Calculated properties

Calculations on Ni4Cu3 (I4/mmm, No. 139) with GGA-PBEsol yield a density of 9.338 g/cm³, a mean distance to the nearest neighbour of 2.399 Å, a lattice constant a of 2.834 Å, a lattice constant c of 18.84 Å and a mean distance from the Ni site to its 14 nearest neighbours of 2.567 Å.
Calculations on Li3BiO4 (I-43m, No. 217) with HSE yield a density of 5.994 g/cm³, a mean distance to the nearest neighbour of 2.003 Å, a lattice constant a of 8.668 Å and a mean distance from the Bi site to its 3 nearest neighbours of 2.005 Å.
With GGA-PBEsol, we obtain for HfNb2Cu (P4/mmm) a density of 10.48 g/cm³, a mean distance to the nearest neighbour of 2.764 Å, a lattice constant a of 2.819 Å, a lattice constant c of 8.533 Å and a mean distance from the Nb site to its 13 nearest neighbours of 2.958 Å.
Calculations on antiperovskite Sc3InN (+0.5% uniaxial deformation along [001]) with r²SCAN yield a density of 4.910 g/cm³, a mean distance to the nearest neighbour of 2.417 Å, a shortest distance from Sc to its first shell of neighbours of 2.230 Å, a longest distance from Sc to its first shell of neighbours of 2.243 Å and a mean transverse strain of -0.096 %.
With GGA-PBEsol, we obtain for KLiNb2Se6 (R3, No. 146) a density of 4.123 g/cm³, a mean distance to the nearest neighbour of 2.561 Å, a lattice constant a of 6.372 Å, a lattice constant c of 24.24 Å and a mean distance from the Se site to its first shell of neighbours of 2.598 Å.
Calculations on PdAuIn (Imma) with r²SCAN yield a density of 11.11 g/cm³, a mean distance to the nearest neighbour of 2.762 Å, a lattice constant a of 5.734 Å, a lattice constant b of 7.339 Å, a lattice constant c of 5.941 Å and a mean distance from the Pd site to its 10 nearest neighbours of 2.783 Å.
With r²SCAN, we obtain for IrSb (F-43m, No. 216) a density of 10.30 g/cm³, a mean distance to the nearest neighbour of 2.542 Å, a lattice constant a of 5.872 Å and a shortest distance from Ir to another atom of 2.542 Å.
With r²SCAN, we obtain for MoNbRu4Co2 (Pmm2, No. 25) a density of 11.00 g/cm³, a mean distance to the nearest neighbour of 2.639 Å, a lattice constant a of 3.781 Å, a lattice constant b of 3.792 Å, a lattice constant c of 7.490 Å and a mean distance from the Mo site to its 12 nearest neighbours of 2.670 Å.
Calculations on WTa2S2Se4 (Cm) with r2SCAN+D3(BJ) yield a density of 8.252 g/cm³, a mean distance to the nearest neighbour of 2.500 Å, a lattice constant a of 16.09 Å, a lattice constant b of 3.360 Å, a lattice constant c of 7.417 Å and a β of the conventional cell of 111.7 °.
With r²SCAN, we obtain for L12 Pt3Ag (Pm-3m, No. 221) (+0.5% uniaxial deformation along [110]) a density of 18.34 g/cm³, a mean distance to the nearest neighbour of 2.808 Å, a shortest distance from Ag to its first shell of neighbours of 2.808 Å, a longest distance from Ag to its first shell of neighbours of 2.823 Å and a mean transverse strain of -0.182 %.
Calculations on TiRh6Ga (P4/mmm, No. 123) with r²SCAN yield a density of 10.97 g/cm³, a mean distance to the nearest neighbour of 2.692 Å, a lattice constant a of 5.403 Å, a lattice constant c of 3.812 Å and a mean distance from the Ti site to its 12 nearest neighbours of 2.704 Å.
With r²SCAN, we obtain for Mo4GaSiC2 (P-6m2, No. 187) a density of 8.020 g/cm³, a mean distance to the nearest neighbour of 2.260 Å, a lattice constant a of 3.094 Å, a lattice constant c of 12.63 Å and a mean distance from the Si site to its 6 nearest neighbours of 2.593 Å.
Calculations on Hf6GaSi (P-6m2, No. 187) with r²SCAN yield a density of 12.46 g/cm³, a mean distance to the nearest neighbour of 2.962 Å, a lattice constant a of 6.059 Å, a lattice constant c of 4.901 Å and a mean distance from the Hf site to its 12 nearest neighbours of 3.024 Å.
With r²SCAN, we obtain for BeZnSi2P4 (Aem2, No. 39) a density of 2.963 g/cm³, a mean distance to the nearest neighbour of 2.207 Å, a lattice constant a of 7.395 Å, a lattice constant b of 7.378 Å and a lattice constant c of 10.45 Å.
With GGA-PBEsol, we obtain for SmCuO3 (Pm-3m, No. 221) a density of 8.119 g/cm³, a mean distance to the nearest neighbour of 2.041 Å, a lattice constant a of 3.770 Å and a mean distance from the Sm site to its 12 nearest neighbours of 2.666 Å.
With r2SCAN+rVV10, we obtain for MgCd2Cl6 (C2/m, No. 12) a density of 3.563 g/cm³, a mean distance to the nearest neighbour of 2.566 Å, a lattice constant a of 15.94 Å, a lattice constant b of 3.756 Å, a lattice constant c of 7.306 Å and a β of the conventional cell of 100.2 °.